r2SCAN+rVV10 run on CeTl2P2S7 (space group P21/c) finished: electron density of states mass = 7.0 m_e, effective density of conduction states at 300 K = 4.7e+20 per cm³, distance to the next conduction band of its spin = 0.00 eV, distance to the conduction bottom of the other spin = 0.39 eV, hole density of states mass = 15 m_e, effective density of valence states at 300 K = 1.5e+21 per cm³
r2SCAN+rVV10 run on Ag2DyTbTe4 (space group Cmm2) finished: electron density of states mass = 0.71 m_e, effective density of conduction states at 300 K = 1.5e+19 per cm³, distance to the next conduction band = 0.05 eV, hole mass = 0.44 m_e, hole density of states mass = 0.43 m_e, effective density of valence states at 300 K = 7.1e+18 per cm³
r2SCAN+rVV10 run on UHIBr (space group R3m) finished: electron density of states mass = 1.9 m_e, effective density of conduction states at 300 K = 6.6e+19 per cm³, distance to the next conduction band of its spin = 0.09 eV, hole mass = 20 m_e, hole density of states mass = 14 m_e, effective density of valence states at 300 K = 1.4e+21 per cm³
r2SCAN+rVV10 run on Pb4CaSe5 (space group I4/mmm) finished: electron density of states mass = 0.57 m_e, effective density of conduction states at 300 K = 1.1e+19 per cm³, distance to the next conduction band = 0.01 eV, hole mass = 0.23 m_e, hole density of states mass = 0.64 m_e, effective density of valence states at 300 K = 1.3e+19 per cm³
r2SCAN run on PdMgLi2O4 (space group P2/m) finished: electron density of states mass = 3.5 m_e, effective density of conduction states at 300 K = 1.6e+20 per cm³, distance to the next conduction band = 1.08 eV, hole mass = 2.2 m_e, hole density of states mass = 2.9 m_e, effective density of valence states at 300 K = 1.2e+20 per cm³
r2SCAN+U+rVV10 run on VMn2KCl8 (space group C2/m) finished: electron density of states mass = 9.8 m_e, effective density of conduction states at 300 K = 7.7e+20 per cm³, distance to the next conduction band of its spin = 1.26 eV, hole mass = 6.4 m_e, hole density of states mass = 5.9 m_e, effective density of valence states at 300 K = 3.6e+20 per cm³
r2SCAN+rVV10 run on C17H17ClN2O (space group P-1) finished: electron density of states mass = 6.9 m_e, effective density of conduction states at 300 K = 4.5e+20 per cm³, distance to the next conduction band = 0.00 eV, hole mass = 12 m_e, hole density of states mass = 7.5 m_e, effective density of valence states at 300 K = 5.1e+20 per cm³
r2SCAN+rVV10 run on K2LiAsBr6 (space group R-3) finished: electron density of states mass = 1.7 m_e, effective density of conduction states at 300 K = 5.5e+19 per cm³, distance to the next conduction band = 0.59 eV, hole mass = 1.9 m_e, hole density of states mass = 4.9 m_e, effective density of valence states at 300 K = 2.7e+20 per cm³
r2SCAN+rVV10 run on AgC2O2 (space group P21/c) finished: electron density of states mass = 0.59 m_e, effective density of conduction states at 300 K = 1.1e+19 per cm³, distance to the next conduction band = 0.88 eV, hole mass = 2.7 m_e, hole density of states mass = 4.6 m_e, effective density of valence states at 300 K = 2.4e+20 per cm³
r2SCAN+rVV10 run on KRb2At3 (space group P-3m1) finished: electron density of states mass = 0.28 m_e, effective density of conduction states at 300 K = 3.7e+18 per cm³, distance to the next conduction band = 1.26 eV, hole mass = 2.2 m_e, hole density of states mass = 3.7 m_e, effective density of valence states at 300 K = 1.8e+20 per cm³
r2SCAN run on Ba2AgB2O6 (space group C2/m) finished: electron density of states mass = 8.2 m_e, effective density of conduction states at 300 K = 5.9e+20 per cm³, distance to the next conduction band of its spin = 3.54 eV, hole mass = 0.89 m_e, hole density of states mass = 7.4 m_e, effective density of valence states at 300 K = 5e+20 per cm³
r2SCAN+rVV10 run on Ca6N2Te3 (space group R-3c) finished: electron density of states mass = 3.9 m_e, effective density of conduction states at 300 K = 1.9e+20 per cm³, distance to the next conduction band = 0.00 eV, hole mass = 0.58 m_e, hole density of states mass = 0.64 m_e, effective density of valence states at 300 K = 1.3e+19 per cm³
r2SCAN+rVV10 run on CeSrTl2S4 (space group P2/m) finished: electron density of states mass = 14 m_e, effective density of conduction states at 300 K = 1.3e+21 per cm³, distance to the next conduction band = 0.00 eV, hole mass = 0.68 m_e, hole density of states mass = 0.77 m_e, effective density of valence states at 300 K = 1.7e+19 per cm³
r2SCAN run on MoMg3O6 (space group R3) finished: electron density of states mass = 6.4 m_e, effective density of conduction states at 300 K = 4.1e+20 per cm³, distance to the next conduction band = 0.18 eV, hole mass = 3.6 m_e, hole density of states mass = 5.2 m_e, effective density of valence states at 300 K = 3e+20 per cm³
r2SCAN run on Pu2TlF7 (space group Cmmm) finished: electron density of states mass = 29 m_e, effective density of conduction states at 300 K = 3.9e+21 per cm³, distance to the next conduction band of its spin = 0.00 eV, distance to the next valence band of its spin = 0.03 eV
r2SCAN+rVV10 run on NH4ZrF5·H2O (space group P21/c) finished: electron density of states mass = 27 m_e, effective density of conduction states at 300 K = 3.5e+21 per cm³, distance to the next conduction band = 0.00 eV, hole mass = 33 m_e, hole density of states mass = 24 m_e, effective density of valence states at 300 K = 3e+21 per cm³
r2SCAN run on Al2SiSe (space group I-42d) finished: electron density of states mass = 0.63 m_e, effective density of conduction states at 300 K = 1.3e+19 per cm³, distance to the next conduction band = 0.00 eV, hole mass = 0.59 m_e, hole density of states mass = 2.3 m_e, effective density of valence states at 300 K = 8.6e+19 per cm³
r2SCAN run on CuCe2LaN4 (space group Cmcm) finished: electron density of states mass = 9.2 m_e, effective density of conduction states at 300 K = 7e+20 per cm³, distance to the next conduction band = 0.00 eV, hole mass = 2.5 m_e, hole density of states mass = 7.0 m_e, effective density of valence states at 300 K = 4.6e+20 per cm³
r2SCAN run on NdTlP4O12 (space group P21/c) finished: electron density of states mass = 3.6 m_e, effective density of conduction states at 300 K = 1.7e+20 per cm³, distance to the next conduction band = 0.00 eV, hole mass = 11 m_e, hole density of states mass = 11 m_e, effective density of valence states at 300 K = 9.5e+20 per cm³
r2SCAN+rVV10 run on C2H5N3O4S2 (space group P212121) finished: electron density of states mass = 13 m_e, effective density of conduction states at 300 K = 1.2e+21 per cm³, distance to the next conduction band = 0.00 eV, hole mass = 9.5 m_e, hole density of states mass = 11 m_e, effective density of valence states at 300 K = 8.9e+20 per cm³
r2SCAN+U run on Na2MnGaF8 (space group Cmmm) finished: electron density of states mass = 27 m_e, effective density of conduction states at 300 K = 3.5e+21 per cm³, distance to the next conduction band of its spin = 2.02 eV, hole density of states mass = 19 m_e, effective density of valence states at 300 K = 2.1e+21 per cm³, distance to the next valence band of its spin = 1.22 eV
r2SCAN+rVV10 run on BiCa2SrP (space group P4/mmm) finished: electron density of states mass = 0.078 m_e, effective density of conduction states at 300 K = 5.5e+17 per cm³, distance to the next conduction band = 0.50 eV, hole mass = 0.30 m_e, hole density of states mass = 0.48 m_e, effective density of valence states at 300 K = 8.3e+18 per cm³
r2SCAN+U run on CoSrF5 (space group C2/c) finished: electron density of states mass = 30 m_e, effective density of conduction states at 300 K = 4.1e+21 per cm³, distance to the next conduction band of its spin = 0.08 eV, hole mass = 6.4 m_e, hole density of states mass = 16 m_e, effective density of valence states at 300 K = 1.5e+21 per cm³
r2SCAN run on CsBC3ClF9 (space group P213) finished: electron density of states mass = 5.4 m_e, effective density of conduction states at 300 K = 3.1e+20 per cm³, distance to the next conduction band = 0.00 eV, distance to the next valence band = 0.00 eV